Simulation summary

At the LAK on r2SCAN geometries level, Pmc21 MgZnO2 doped with 2.6×10^21 cm^-3 W on Zn sites (12.5% substitution) (ordered (non-random) alloy, ordered array of neutral dopants, undoped-host r2SCAN cell, site point group Cs, SOC off) (remark: not checked against measurements; the host is distorted throughout the cell; another form is close in energy, and other methods may prefer it; the valence band edge is ill-defined) shows a computed band centre of the majority-spin W d impurity band in the band gap above the VBM of 2.57 eV, a computed lower edge of the majority-spin in-gap W d band relative to the VBM of 2.46 eV, a computed top of the spin-majority W d states within the gap relative to the valence band maximum of 2.66 eV, a majority-spin in-gap W d level occupation of 100 % and a W weight of the majority-spin W d level in the band gap of 72 %.